H as an interstitial at the interface of CoSi2(001) on Si(001), sevenfold, 1.69×10¹⁴ per cm²
functional: DFT-r2SCAN
remark: the contact is strongly strained; an idealized interface; this method failed its lab check
segregation energy from bulk Si: -1.91 eV
interface segregation energy with respect to a bulk-like site in CoSi$_2$: -0.99 eV
dopant energy difference (CoSi$_2$ interior minus Si interior): -0.92 eV

P42/mnm TaO2(110) on P-4m2 InGaAs2(100) [zincblende (110)]
functional: r²SCAN+rVV10
remark: this method failed a lab check: work of separation
W$_{sep}$: 0.86 J/m^2

ZrB$_2$(10-11)/Gd$_2$O$_3$(110)
functional: r²SCAN+rVV10
remark: this method failed a lab check: work of separation
W$_{sep}$: 1.55 J/m^2

BaHCl(001)/CuGaTe$_2$(110)
functional: r²SCAN+rVV10
W$_{sep}$: 0.17 J/m^2
minimum atom–atom distance between film and substrate: 3.47 Å
interface dipole (ID): 0.08 eV

CuAl–GaN(10-10) interface
functional: r²SCAN with HSE06 band edges
remark: this method failed its lab check
φ$_{Bn}$: 0.80 eV
φ$_{Bp}$: 2.35 eV

P-31m Ta2N(0001) on P63/mmc BN(0001)
functional: r²SCAN+rVV10 with HSE06 band edges
remark: this method failed a lab check: a barrier's change between two metals on one substrate
φ$_{Bn}$: 2.61 eV
φ$_{Bp}$: 2.90 eV

NiSi$_2$–AlGaN$_2$(10-10) interface
functional: r²SCAN with HSE06 band edges
remark: this method failed its lab check
φ$_{Bn}$: 1.60 eV
φ$_{Bp}$: 2.58 eV

amorphous ErLaO3 on Si
functional: r²SCAN with hybrid band edges
remark: a learned potential made the glass; this method failed its lab check; 4f levels left out
conduction band offset of ErLaO$_3$ with respect to Si: 1.56 eV
valence band offset of Si with respect to ErLaO$_3$: 2.596 eV

Ag(111)/CrB-structured NbB(010)
functional: r²SCAN+rVV10
W$_{sep}$: 2.75 J/m^2
work of adhesion (capped at twice the metal surface energy): 2.48 J/m^2
contact angle: 0 degrees
metal–substrate distance: 2.44 Å

P63/mmc Dy(0001) on Pnma GdScO3(110)
functional: r²SCAN+rVV10 with HSE06 band edges
remark: this method failed a lab check: a barrier's change between two metals on one substrate; 4f levels left out
φ$_{Bn}$: 1.64 eV
φ$_{Bp}$: 4.64 eV

H as an interstitial at the interface of MoSi2(110) on Si(111), 1.95×10¹⁴ per cm²
functional: DFT-r2SCAN
remark: the contact is strongly strained; an idealized interface; this method failed its lab check
energy of an interstitial in bulk Si relative to the main interface site: 1.58 eV
interstitial site energy at the interface, referenced to the main interface site: 0.00 eV
energy of an interstitial in bulk MoSi$_2$ relative to the main interface site: 1.32 eV

SiGe$_3$ covered by amorphous Si$_{0.6}$Pr$_{0.4}$O$_{1.8}$
functional: DFT-r2SCAN
remark: a learned potential made the glass; this method failed its lab check
density of the dielectric: 4.162 g/cm³
high-frequency dielectric constant of the insulator: 2.950